Q: What does ωB97M-V/SMD//B3LYP-D4 give for the rupture of the Si–O linkage of Si(OH)₂F-OH by H₃PO₄ acting together with H₃O⁺ in water (3 further explicit waters, etchant at 1 mol/L, its parts already together, associative path) (remark: this method missed its lab check)?
A: The gas-phase electronic part of the Gibbs energy barrier at 25 °C is -49.4 kJ/mol, the continuum solvation part of the Gibbs energy barrier at 25 °C is 21.4 kJ/mol, the zero-point part of the Gibbs energy barrier at 25 °C is 14.4 kJ/mol, the thermal enthalpy part of the Gibbs energy barrier at 25 °C is -7.0 kJ/mol and the entropic (-TΔS) part of the Gibbs energy barrier at 25 °C is 68.6 kJ/mol.